First-principles data

Ca7Sb8O27 (R3m) / HSE06 hybrid DFT / crystallographic density Dx: 5.08 g/cm3 / signed distance to the hull of all other phases (positive above): 92 meV/atom